Computed values

formula & case & functional & remark & result \\
\hline
interstitial H near the interface of Al2SiO5 on GaN(0001) & 2.8 Å into the amorphous Al2SiO5 from interface 2, the N face, (000-1), of GaN against Al2SiO5, bonded to 1 O at charge +1, bonded to 1 Al at charge -1 & HISS & one site in one model; not converged with the cell's size; its depth differs with its charge; the same calculation in HSE06 missed its lab check & Et − Ev (+1/-1), GaN 3.44 eV \\
nitrogen vacancy with an added fluorine atom near the interface of Si3N4 deposited on the polar faces of GaN & 3.9 Å inside GaN from interface 1, Si3N4/GaN on the (0001) Ga face & r2SCAN & one site in one model; a metastable level in HSE06; the same calculation in HSE06 missed its lab check & Et − Ev (+2/+1), GaN 2.06 eV; Et − Ev (+1/0), GaN 1.84 eV \\